Computed values

According to hybrid DFT (HSE06), CaHgO2 (No. 166) has a calculated least direct gap of 4.25 eV. At the DFT (r2SCAN) level, TlVWO6 (Ima2) shows a calculated least direct gap of 2.79 eV. According to r2SCANh, Ca2SiS4 (No. 62) has a calculated least direct gap of 4.22 eV, a density of 2.27 g/cm³ and an energy above competing phases of -42 meV/atom. According to hybrid DFT (HSE06), LuY2Pd3Bi3 (I-4m2) has a calculated least direct gap of 0.11 eV. At the r2SCAN+U level, FeCrO2(OH)2 (No. 6) shows a calculated least direct gap of 1.72 eV. At the hybrid DFT (HSE06) level, BiSeCl (Pnma) shows a calculated least direct gap of 2.42 eV. At the hybrid DFT (HSE06) level, La2GeI2 (No. 194) shows a calculated least direct gap of 0.98 eV. At the DFT (r2SCAN) level, Cs4Na4Ir2O9 (No. 12) shows a calculated least direct gap of 0.15 eV.